Simulation summary

PBE run on K2NaGaP2 (Ibam), +1.5% uniaxial strain along [010] finished: CBM effective mass = 0.17 m₀
GLLB-SC run on zinc blende CdTe (F-43m), +1.2% uniaxial strain along [110] finished: CBM effective mass = 0.08 m₀; vs experiment: unstrained CdTe (zincblende, F-43m): electron mass 0.11 m_e (300 K)